1. hexagonal TiPtGa (No. 194): PBEsol shear modulus 60 GPa, Young's modulus 163 GPa
2. rhombohedral CaMg₃ScO₄N (No. 160): r2SCAN shear modulus 109 GPa, Young's modulus 265 GPa
3. rhombohedral Sr₁₅SiO₁₆ (No. 160): r2SCAN shear modulus 43 GPa, Young's modulus 110 GPa
4. tetragonal TaVC₂ (No. 141): r2SCAN shear modulus 209 GPa, Young's modulus 507 GPa
5. monoclinic NaNi₂CoO₆ (No. 8): r2SCAN+U+rVV10 shear modulus 44 GPa, Young's modulus 113 GPa
6. orthorhombic YRhMoO₆ (No. 33): r2SCAN shear modulus 84 GPa, Young's modulus 217 GPa
7. trigonal Ti₃Au₂B₄ (No. 164): r2SCAN shear modulus 112 GPa, Young's modulus 281 GPa
8. tetragonal HfZrGe (No. 127): r2SCAN shear modulus 95 GPa, Young's modulus 231 GPa
9. monoclinic Sc₅AlN₆ (No. 12): r2SCAN shear modulus 163 GPa, Young's modulus 391 GPa
10. Cd(OH)2 (P-3m1): r2SCAN+D4 shear modulus 26 GPa, Young's modulus 66 GPa
11. rhombohedral RhTi₃Se₆ (No. 148): r2SCAN shear modulus 48 GPa, Young's modulus 119 GPa
12. rhombohedral IrB₆O₁₂ (No. 148): r2SCAN+rVV10 shear modulus 26 GPa, Young's modulus 61 GPa
13. GeNbSe (P4/nmm): r2SCAN+rVV10 shear modulus 40 GPa, Young's modulus 99 GPa
14. rhombohedral CsYS₂ (No. 166): r2SCAN+rVV10 shear modulus 29 GPa, Young's modulus 72 GPa
15. orthorhombic CsCoGaRuO₆ (No. 20): r2SCAN+rVV10 shear modulus 27 GPa, Young's modulus 71 GPa
16. orthorhombic NiHg₃ (No. 67): r2SCAN shear modulus 34 GPa, Young's modulus 87 GPa